Computed values

At the HSE06@PBE level, AlAs2Ga2Sb in Imm2, #44 shows a theoretical minimum vertical band gap of 1.102 eV.
According to DFT (PBE), CdSe3Zn2 in P6_3mc, #186 has a cell volume per atom of 25.8 Å^3/atom.